TiNbCo4Al2 in P-4m2, No. 115, +1% (001) biaxial strain | DFT-PBEsol (remark: doubtful: the average over energy may be far from the value at the Fermi level itself, and can even change the other way) | mean density of states in a window of roughly ±0.2 eV centred on E_F 0.903 states/eV per atom
Fe2Pt2Co3 in I4/mmm, No. 139, +3% (100) biaxial strain | DFT-PBE | mean density of states in a window of roughly ±0.2 eV centred on E_F 1.074 states/eV per atom | degree of spin polarisation around E_F -67.02 % | highest spin moment of any atom 2.823 Bohr magnetons | direction-averaged in-plane stress σ_ip (positive for tension) 10.18 GPa
Bi2TiAlO6 in P4/mmm, No. 123, external pressure of 1.5 GPa | DFT-r2SCAN | mean density of states in a window of roughly ±0.2 eV centred on E_F 0.288 states/eV per atom
Cu3PTe4 in I-42m | DFT-PBEsol | mean density of states in a window of roughly ±0.2 eV centred on E_F 0.215 states/eV per atom
AgNi3Al4 in P4/mmm, No. 123 | rSCAN | mean density of states in a window of roughly ±0.2 eV centred on E_F 0.313 states/eV per atom
Nb2Ru3Co3 in P-4m2, No. 115, under uniaxial strain of +1% in the [100] direction | DFT-PBEsol | mean density of states in a window of roughly ±0.2 eV centred on E_F 1.066 states/eV per atom | energy difference ΔE with respect to the unstrained lattice 0.663 meV/atom | σ (uniaxial, tension positive) 2.007 GPa
ReMoS2Te2 in P3m1, No. 156 | LDA (VWN) | mean density of states in a window of roughly ±0.2 eV centred on E_F 0.472 states/eV per atom
In3NPAs in P3m1, No. 156 | revTPSS | mean density of states in a window of roughly ±0.2 eV centred on E_F 0.116 states/eV per atom
Cd2SO in P4/mmm | DFT-PBEsol (remark: doubtful) | mean density of states in a window of roughly ±0.2 eV centred on E_F 0.014 states/eV per atom
Ag2AuBi in F-43m | DFT-PBEsol | mean density of states in a window of roughly ±0.2 eV centred on E_F 0.492 states/eV per atom | average v_F 7.060 10⁵ m/s
Ni4SiGe3 in I4mm, No. 107 | DFT (LDA) | mean density of states in a window of roughly ±0.2 eV centred on E_F 0.320 states/eV per atom
VNi2 in I4/mmm, on the lattice of TaNi2 | DFT-PBE | mean density of states in a window of roughly ±0.2 eV centred on E_F 0.833 states/eV per atom | average v_F 2.135 10⁵ m/s
Os2BSb in P21, No. 4, constrained to the Fe2BSb lattice | DFT-PBE | mean density of states in a window of roughly ±0.2 eV centred on E_F 0.566 states/eV per atom
SnH4 (tin(IV) hydride) in Cmcm, No. 63 | RPBE | mean density of states in a window of roughly ±0.2 eV centred on E_F 0.141 states/eV per atom
Li3Zn in Fm-3m, No. 225 | SCAN | mean density of states in a window of roughly ±0.2 eV centred on E_F 0.438 states/eV per atom | average v_F 7.736 10⁵ m/s
Pt2GeSi in P4/mmm, No. 123, external pressure of 8 GPa | DFT-PBEsol | mean density of states in a window of roughly ±0.2 eV centred on E_F 0.470 states/eV per atom | average v_F 6.671 10⁵ m/s